HSE06 hybrid DFT gives interstitial O near the interface of amorphous La2O3 on amorphous SiO2 (5.3 Å into the amorphous La2O3 from interface 1, bonded to 3 La + 1 O at charge +2, bonded to 4 La at charge -2) (remark: one site in one model; this method missed its lab check) a transition level above valence band of amorphous La2O3 (+2/0) of 1.30 eV, a transition level below conduction band of amorphous La2O3 (+2/0) of 3.42 eV, a transition level above valence band of amorphous SiO2 (+2/0) of 3.45 eV and a transition level below conduction band of amorphous SiO2 (+2/0) of 4.03 eV.